formula, symmetry, case, method, remark, result
RbGd2CuS4, Cmcm, "Lu substituting for Gd, 12.5% Lu", GGA-PBEsol, -, net spin magnetisation per cell 49 Bohr magnetons; maximum site-projected spin moment 6.901 Bohr magnetons
MgAu8Al2, P-1, "Hg substituting for Al, 1 in 6", r2SCAN+SOC, doubtful: it includes the strain energy of another functional's geometry, substitutional energy 1.35 eV
SrPb₅Te₆, "P3̄1m, No. 162", -, SevenNet-l3i5 (machine-learned potential), -, K0 35 GPa
Ru₄Ni₃ (100) surface, "C2/m, No. 12", 8.5 Å thick, HSE06, -, calculated band gap 0.00 eV
In₄NPAs₂, "Pmm2, No. 25", "neutral P on the In site (next to 2 N), calculated in a cell of 32 atoms", r²SCAN, -, maximum host-atom displacement Δr_max 0.501 Å
AlGaS2Se, Cc, -, r²SCAN, -, density 3.227 g/cm^3; average nearest-neighbor distance 2.293 Å; a-axis lattice constant 9.724 Å; b lattice parameter 9.718 Å; c 7.122 Å; conventional unit cell angle β 132.8 degrees
Y₂Ir₃Rh, "R3̄m, No. 166", -, GGA-PBEsol, -, a-axis lattice constant 5.290 Å; c 12.95 Å; density 13.61 g/cm^3; average nearest-neighbor distance 2.795 Å; mean Ir–neighbor distance (6 nearest neighbors) 2.645 Å
InAlNSb (112̄0) surface, "P3m1, No. 156", 7.8 Å thick, HSE06, -, calculated band gap 0.44 eV
Zr₃MoZn₂, "Cmmm, No. 65", -, SevenNet-0 (machine-learned potential), -, average volume per atom 18.8 A^3/atom
In₄PAs₂Sb (100) surface, "I4̄2m, No. 121", 12.3 Å thick, GGA-PBEsol, -, γ_surf 0.83 J m⁻²
SnPtS₃Se, "Cm, No. 8", "atomically thin sheet, 1L", r2SCAN+D3(BJ), doubtful, ionization potential (IP) 6.45 eV
Zr₄PtGa₃, "Pmm2, No. 25", "Pd-on-Pt substitution, 1 of 4 replaced", LDA, doubtful: it includes the strain energy of another functional's geometry, substitutional energy 0.89 eV
RuFeIr₃, "C2/m, No. 12", -, HSE06, -, magnetic moment 0.72 μB per atom
CaRh₂GaGe, "I4mm, No. 107", "Cd-on-Ga substitution, 1 of 5 replaced", r2SCAN+SOC, -, DOS within ~0.4 eV of EF 0.398 states/eV per atom
TiWMoAl₉, "Fmm2, No. 42", "neutral Al vacancy defect (next to 8 Al, 2 Mo and 2 Ti), 36-atom host supercell, chemical potentials taken from the elemental phases", GGA-PBEsol, -, formation energy 1.46 eV
Nb₂TiSe₆, "C2/m, No. 12", "atomically thin sheet, 1L", MS-PBEl, -, DOS within ~0.2 eV of EF 0.579 states/eV per atom
Ta₄FeP, "P4/mcc, No. 124", "Pt-on-Fe substitution, 1 of 4 replaced", HSE06, -, substitutional energy -2.21 eV
Mn3Co7Pt2, Pm, "Fe substituting for Co (site 2 of 4), 1 in 14", PBEsol+DMFT, -, maximum PM-phase persistent d-shell moment 2.870 Bohr magnetons; largest unscreened (instantaneous) d-shell local moment 3.235 Bohr magnetons
Ir₆NiGa₅, -, "(001)-oriented slab, roughly 13 Å in thickness, a {110} face of the cubic parent, outermost gallium substituted with aluminum", HSE06, doubtful, vacuum work function 5.00 eV
CdSnSCl₂, "Cmcm, No. 63", "atomically thin sheet, 1L", rVV10, -, ionization potential (IP) 6.27 eV
CaY₂HfP₄, "P2/m, No. 10", "neutral Hf on the Y site (site 1 of 2), 32-atom host supercell, chemical potentials taken from the elemental phases", SevenNet-0 (machine-learned potential), -, formation energy 1.00 eV
rhombohedral LiNbO₃, "R3c, No. 161", "Ir-on-Nb substitution, 1 of 8 replaced", GGA-PBEsol, -, net spin magnetisation per cell 2 Bohr magnetons; maximum site-projected spin moment 0.865 Bohr magnetons
NiAu₄Cu₃Sn₄, "Pmmm, No. 47", "neutral Sn on the Cu site (site 3 of 3), calculated in a cell of 24 atoms", SG4, -, DOS within ~0.4 eV of EF 0.382 states/eV per atom
Ni₃Ge₂, "R3̄m, No. 166", -, r2SCAN+rVV10, -, E_f -0.28 eV/atom